Within rigid-ion Morse (force field), TiSi2O6 (#21) (P2 ordered phase, 67% dissimilar pairs) is found to have an energy per atom referenced to the C222-ordered phase with 67% unlike pairs of 5.234 meV atom⁻¹.